trigonal ordered ZnS0.125Se0.875 in P3m1, neutral Zn-site vacancy (site 8 of 8), 48-atom cell, from the pure elements by PET-OMat-S (machine-learned potential) => formation energy 3.22 eV
Tl2VF6 in Fm-3m, neutral F interstitial, 36-atom cell, from the pure elements by r²SCAN (remark: doubtful: the reference from which the result counts may be unsound) => formation energy -0.24 eV
orthorhombic InSc2YN4 in Cmmm, neutral O at an interstitial site, 32-atom cell, from the pure elements by r²SCAN => formation energy -0.01 eV
tetragonal ordered Sn0.125Ge0.875 in P-4m2, neutral Ge-site vacancy (site 4 of 4), 32-atom cell, Sn-rich by WC (remark: doubtful: it includes the strain energy of another functional's geometry) => formation energy 2.32 eV
tetragonal Al3Pt2Ir in I4/mmm, neutral Al-site vacancy (next to 4 Al, 4 Ir and 4 Pt), 24-atom cell, from the pure elements by r²SCAN => formation energy 1.95 eV
tetragonal GaIn2Te2Se in I4mm, neutral Te-site vacancy (next to 1 Ga and 5 In), 30-atom cell, from the pure elements by PET-OMAD-S (machine-learned potential) => formation energy 1.15 eV
monoclinic Pt7Hf in C2/m, neutral Hf-site vacancy, 32-atom cell, Pt-rich by r²SCAN => formation energy 0.40 eV
monoclinic Al2In3N3As2 in Cm, neutral In-site vacancy (site 2 of 3), 30-atom cell, from the pure elements by HSE06 (remark: doubtful: it includes the strain energy of another functional's geometry) => formation energy 4.24 eV
triclinic Ga9Zn3Sr in P-1, neutral Ga-site vacancy (next to 10 Ga, 1 Sr and 3 Zn), 26-atom cell, from the pure elements by HSE06 (remark: doubtful: it includes the strain energy of another functional's geometry) => formation energy 0.24 eV
CaYZn4 in Immm, neutral Ca vacancy, 24-atom cell, from the pure elements by r²SCAN+rVV10+SOC => formation energy 2.83 eV
rhombohedral OsLi4H6 in R-3c, neutral Os-on-Li antisite (6-fold site), 44-atom cell, from the pure elements by vdW-DF2 (remark: doubtful: it includes the strain energy of another functional's geometry) => formation energy 4.87 eV
tetragonal VTi2Ge2 in P4/mbm, neutral Ge-on-vanadium antisite, 30-atom cell, from the pure elements by r²SCAN+D3(BJ)-ATM+SOC => formation energy 1.81 eV